HfSSe (P3m1), neutral S vacancy (site 1 of 4), 36-atom cell, from the pure elements
functional: MACE-MPA-0 (machine-learned potential)
remark: doubtful: it includes the strain energy of another functional's geometry
defect formation energy: 3.18 eV

MgCdSe2 (R3m), (11-20) surface, 10.8 Å film
functional: GGA-PBEsol
remark: doubtful: it includes the strain energy of another functional's geometry
surface energy: 0.42 J/m²